First-principles data

At the DLPNO-CCSD(T)/CBS//B3LYP-D4 plus ωB97M-V/SMD solvation level, SiF₃(CH₂SiH₃) + S(O)₂(OH)(OOH) → SiF₃(OCH₂SiH₃) + H₂SO₄ (in water) (undissociated species, c = 1 mol/L, pure H2O as implicit solvent only) (remark: checked against only a few measurements) shows a reaction Gibbs energy ΔrG at 25 °C of -320.5 kJ/mol.
According to HSE06 on r2SCAN geometries, an O atom (bonded to 2 In and 1 Ga; to 3 In and 1 Ga without the defect; 3.06 Å from the defect) at an O vacancy (charge 0; the missing O was bonded to 1 In and 2 Ga; nearest metals In at 1.4 Å, Ga at 1.8 Å, Ga at 2.3 Å, In at 3.5 Å and In at 3.5 Å) in amorphous oxide with a metal composition of In:Ga:Zn = 3:1:1 (remark: such values missed their lab check; a learned potential made the glass; it may ionize in a larger cell) has a ¹⁷O quadrupolar coupling constant C_Q of 4.24 MHz.
According to rev-vdW-DF2, the reaction WCl5* → WCl4* + Cl* on Si-terminated tetragonal WSi2(112) precovered with 5.6 I per nm² (1.24 nm² cell) (remark: this method missed its lab check on clean surfaces' barriers; the surface itself rearranges; the layer rearranges into a higher form than its reference, and a lower one may exist; the layer has a lower arrangement that the search missed; may include a further rebuilding of the surface) has a reaction barrier measured from the adsorbed reactant of 0.24 eV.
At the PBEsol level, the band of the symmetric C-H stretch of CH3 bonded to O (3 modes per cell) at the reacting site before the step O-H* + O-Hf(OMe)3* → (O)2Hf(OMe)2* + MeOH (earlier: Hf(OMe)4 monomer binds at O-H and loses OMe as MeOH) on amorphous SiO2 with 4.1 OH per nm² (1.5 nm² cell) (remark: such values missed their lab check in r2SCAN+rVV10; one small patch, and a learned potential made the glass) shows an intensity-weighted mean harmonic frequency of 2907 cm-1.
At the LAK on r2SCAN geometries level, an H atom (neighbours In at 1.85 Å (which has 5 O), In at 1.87 Å (4 O); nearest O at 2.34 and 2.46 Å) at interstitial H (charge -1; as H on metal; nearest metals In at 1.8 Å, In at 1.9 Å, In at 2.7 Å, In at 3.0 Å and Zn at 3.2 Å) in amorphous oxide with a metal composition of In:Ga:Zn = 3:2:1 (remark: such values missed their lab check, which had only other elements; a learned potential made the glass; usually not the lowest form at this charge) shows a ²H C_Q of 0.067 MHz and a quadrupolar asymmetry of 0.34.
At the HSE06 level, substitutional Sn at the Si site near the interface between SiO₂ and the polar faces of 4H-SiC (1.2 Å into the amorphous SiO2 from interface 2, the C face, (000-1), of 4H-SiC against SiO2, at a site bonded to 1 C + 3 O) (remark: one site in one model; includes a wider rearrangement of the stack; its depth differs with its charge; this method missed its lab check) shows an ε(-1/-2) − E_VBM, a-SiO₂ of 5.13 eV and a thermodynamic transition level (-1/-2), energy below the conduction band minimum of amorphous SiO₂ of 2.34 eV.
At the HSE06 on r2SCAN geometries level, an O atom (bonded to 1 In and 3 Zn; 3.02 Å from the defect) at interstitial H (charge -1; as H on metal; nearest metals Zn at 1.6 Å, Zn at 1.7 Å, Zn at 3.2 Å, Zn at 3.2 Å and Zn at 3.2 Å) in amorphous indium zinc oxide with an atomic In:Zn ratio of 1:2 (remark: such values missed their lab check; a learned potential made the glass; usually not the lowest form at this charge) shows a ¹⁷O quadrupolar coupling constant C_Q of -2.26 MHz.
According to one-shot HSE06 on r2SCAN+rVV10 orbitals and geometries, a free-standing (111) film of 6 cation layers cut from monoclinic (P21/c) Hf0.5Zr0.5O2 (Hf and Zr in alternate planes, bare, doped with 2 Y for Hf and 1 O vacancy per 49 Å² cell, dopants in the middle layers) (remark: not checked against measurements) has an E_sol vs. Y₂O₃ (bixbyite, consumed) and HfO₂ (monoclinic, released) of 0.659 eV per Y.